Computed values

compound; space group; case; functional; remark; result
α-Al2O3; R-3c; F on O's site next to F on O's site, in its lowest form at each charge; DD-r²SCAN; not checked against measurements; "lowest eigenvalue of the elastic dipole tensor in charge state 0 (positive for lattice expansion) 9.3 eV; middle principal value of the elastic dipole tensor Pij at q = 0 (positive = expands the crystal) 17.0 eV; maximum eigenvalue of the elastic dipole tensor Pij for q = 0 (positive = expansive) 26.0 eV"
atomic H adsorbed on amorphous SiO2 with 2.1 OSiMe3 and 2.1 OH per nm²; -; coverage 0.69 per nm², reacted: CH4 (with CH3 from the surface, unbound); r²SCAN+rVV10; "not checked against measurements; one small patch, and a learned potential made the glass; the surface is metastable, as it has a lower form; other products may be lower"; adsorption energy with surface reaction, referenced to the gas-phase molecule (exothermic negative) -0.89 eV
gaseous RuF3(OH); -; name: trifluoro(hydroxo)ruthenium; r²SCAN-D4//ωB97X-D3(BJ); a ground state's spin is unsure; "spin-splitting energy E_singlet − E_quintet (no ZPE) 0.62 eV; relative electronic energy of the triplet (quintet = 0) 0.49 eV"
gas-phase dissociative ionization e⁻ + GeCl(OEt) → Ge(OEt) + Cl⁺ + 2 e⁻; -; -; ωB97M-V//ωB97X-D3(BJ); not checked against measurements; thermochemical onset at 0 K 17.31 eV
4H-SiC(0001), with one OH on each top Si atom; -; ordered monolayer of the silanetriol C8H20O3Si (O-H* + R-Si(OH)3 → O-Si(OH)2R* + H2O, R = octyl); rev-vdW-DF2; "this kind of calculation missed its lab check; on the hexagonally stacked one of this polytype's two terraces; the silanes aren't cross-linked"; most favourable monolayer density in terms of energy per molecule (of 3.49, 4.07 and 4.88) 3.49 molecules/nm²
In-Ga-O in the amorphous phase (In:Ga at. ratio 1:5); -; "O atom (bonded to 2 In and 1 Ga; 2.84 Å from the defect) at an O vacancy holding one H (charge +1; as H on metal; the missing O was bonded to 1 In and 3 Ga; nearest metals Ga at 2.0 Å, In at 2.3 Å, Ga at 2.4 Å, Ga at 2.9 Å and In at 3.6 Å)"; r2SCAN; "not checked against measurements; a learned potential made the glass; without the cell's charged background, about 0.2 eV higher per unit of positive charge; with the core hole its sign may differ"; "initial-state contribution to the O 1s binding energy shift from the average over O atoms in the defect-free film -0.36 eV; ΔEB(O 1s, initial state) with respect to the same site in the defect-free cell -0.03 eV"
amorphous In-Ga-Zn oxide (In:Ga:Zn = 5:1:3); -; "In atom (neighbours O at 2.11, 2.13, 2.15, 2.29, 2.31 and 2.36 Å; nearest metal Ga at 3.02 Å; 2.77 Å from the defect) at interstitial H (charge +1; as a hydroxyl; nearest metals Zn at 2.4 Å, In at 2.7 Å, Ga at 2.8 Å, In at 2.8 Å and Zn at 3.0 Å)"; HSE06 ΔSCF on r²SCAN geometries; "not checked against measurements; a learned potential made the glass; without the cell's charged background, about 0.2 eV higher per unit of positive charge"; In 3d BE shift vs. mean In BE of the defect-free film 0.09 eV
α-AlF3 (11-20) surface; -; reaction Al(py)* + 3 F* → Al vacancy + AlF3(py)(g) (py = pyridine) at a top Al atom (originally bonded to 5 F), 1.39 nm² cell; rev-vdW-DF2//r²SCAN+rVV10; not checked against measurements; desorption energy of the etching product 3.56 eV
Si(100) 2×1 with both atoms of every dimer bearing one H, and F in place of 3.4 H per nm²; -; 1.18 nm² cell; r²SCAN+rVV10; from a provisional projection; "arithmetic mean of the F-Si ICOHP over added F atoms bonded to 1 Si -8.02 eV; ICOBI_avg (F–Si) for added F with 1 F–Si bonds 0.65"
cubic diamond (C); -; beryllium interstitial migration, path: the lowest for long-range travel, charge +2; PBEsol; the same calculation in r2SCAN missed its lab check; "minimum eigenvalue of ΔPij = Pij(saddle) − ⟨Pij(ground state)⟩, averaged over orientations, P being the elastic dipole tensor (positive for expansion) -4.4 eV; second-largest eigenvalue of the migration dipole tensor P_sad − ⟨Pgs⟩, ground state averaged over its orientations, positive sign for dilation 7.6 eV; maximum eigenvalue of the elastic dipole difference P_saddle − ⟨Pgs⟩, with ⟨ ⟩ the average over orientations (positive = expansive) 7.6 eV"
Br⁺ fragment ion production via e⁻ + SiH3Br → SiH3 + Br⁺ + 2e⁻ in the gas phase; -; -; B2GP-PLYP-D3(BJ)//ωB97X-D3(BJ); not checked against measurements; thermochemical onset at 0 K 15.54 eV
elementary step RhCl(PF3)2* → RhCl(PF3)* + PF3* on Rh(111) at an Si precoverage of 10.2 nm⁻²; -; 1.57 nm² cell; rev-vdW-DF2; "this method missed its lab check on clean surfaces' barriers; the surface itself rearranges; only an estimate, as no saddle converged; the clean surface's value is doubtful"; TS energy shift, covered minus clean surface, gas-referenced -0.10 eV
RuTi; Pm-3m; W solute, rich limits set by the pure elements or spontaneous vacancies, ignoring other compounds; r2SCAN; "this method missed its lab check; this route is in doubt"; "equilibrium activation energy for diffusion by the Ru vacancy mechanism, relative to its most stable site (Ru-rich limit) 8.53 eV; Ti-rich equilibrium activation enthalpy of diffusion via V_Ru, with its most stable site as the zero of energy 5.50 eV"
TiO2:Zn (rutile, 1 Zn_Ti + 1 V_O in 12 f.u.); -; lowest arrangement found, stress-free, space group Pm, the ideal rutile cell's axes a ≤ b, single domain at 0 K and fixed strain; LDA; "the same calculation in r2SCAN+rVV10 missed its lab check; a very soft mode makes the permittivity uncertain along one axis; the cell is polar, so this may be a frozen ferroelectric's response; undoped rutile TiO2 comes out much too soft"; "minimum principal static relative permittivity 84.9; intermediate principal static relative permittivity 118; largest principal component of the total (electronic + ionic) static dielectric tensor 280"
one Ag atom on free-standing monolayer h-BN with a six-atom hole (one ring) whose 6 rim atoms each carry one H; -; where it lands; r²SCAN+rVV10; -; "QTAIM charge of Ag 0.04 e; m_Hirshfeld(Ag) 0.77 μ_B; net spin moment 1 μ_B; nearest-neighbor Ag–B distance 2.64 Å"
CCN(a) → C2(a) + N(a) on RhAl(110)-Al/Rh; -; -; rev-vdW-DF2; -; "C-N separation at the saddle point for the dissociating bond 1.92 Å; rigid-slab imaginary frequency at the first-order saddle point, given as a positive number 475 cm-1; net QTAIM charge on the adsorbate in the transition state -2.58 e; zero-point energy contribution to the forward activation barrier -0.08 eV"
Al(C2H5)3I* + TiI3* → Al(C2H5)2I* + Ti(C2H5)I3* step on the (110) surface of Al3Ti with Al termination; -; -; harmonic transition-state theory on r²SCAN+rVV10//rev-vdW-DF2; "the same calculation in rev-vdW-DF2 missed its lab check on barriers; may include the slab's own magnetism; the barrier may be too low, as DFT didn't follow the whole path"; "log10 of the forward rate constant in s⁻¹ at 200 °C, per site at unit coverages 5.0; log10 of the forward rate constant in s⁻¹ at 300 °C, per site at unit coverages 6.2; log10 of the forward rate constant in s⁻¹ at 400 °C, per site at unit coverages 7.0; base-10 logarithm of the per-site reverse rate constant in s⁻¹ at 300 °C and unit coverages 3.6"
Si-terminated bare CoSi2(111) surface (outermost trilayer Si-Co-Si); -; S atom (bonded to 2 O, and to Co of the surface) of intact adsorbed SO2, coverage 0.91 per nm²; PBEsol ΔSCF on r²SCAN+rVV10 geometries; not checked against measurements; S 2p3/2 CLS relative to S coordinated to 2 O in an isolated SO2 molecule, with the pre-adsorption surface work function added -4.44 eV
Pca2_1 Hf0.5Zr0.5O2:Si with 3.12% Si on the cation sublattice and 3.12% uncompensated O vacancies on the O sublattice; -; stress-free, one quasi-random Zr16Hf15SiO62 cell; HSE06; not checked against measurements; "a 5.259 Å; lattice parameter b 5.028 Å; c-axis lattice constant 5.076 Å"
vacancy-compensated Ba-doped ZrO2 in the antipolar Pbca structure, 3.12% Ba on cation sites, 1.56% V_O on O sites; -; clamped to the polar phase's (111) plane at +3% biaxial strain, in its own lowest orientation, one quasi-random Zr31BaO63 cell; r²SCAN+rVV10; not checked against measurements; film energy relative to the polar orthorhombic phase (Pca2_1) film 6.0 meV per formula unit
cubic YSn3; -; -; PBEsol; not checked against measurements; "G/A (ballistic) across (001) 0.846 ×10¹⁵ S/m²; G/A (ballistic) across (110) 0.815 ×10¹⁵ S/m²; G/A (ballistic) across (111) 0.810 ×10¹⁵ S/m²; average Sharvin conductance per unit area over all plane orientations 0.827 ×10¹⁵ S/m²"
RuCp2 adsorbed on TiN(111), with a full layer of O in the places of the next N; -; coverage 1.08 per nm², intact; rev-vdW-DF2; "an idealized termination; a bond of the surface opens"; shortest bond length between an Ru atom of the adsorbate and an Ti atom of the surface 2.84 Å
the gas-phase reaction SiCl2(CH3)2 → SiClCH3 + CH3Cl; -; -; ωB97M(2)//PBE0-D3(BJ); not checked against measurements; ΔH_298K of reaction 367.3 kJ/mol
free-standing h-BN monolayer with an B adatom; -; -; dielectric-dependent range-separated hybrid r²SCAN; "the conduction band edge is a weakly bound state; such values missed their lab check"; "charge-state transition level (1+/0) under the CBM 4.57 eV; charge-state transition level (0/1-) under the CBM 2.01 eV"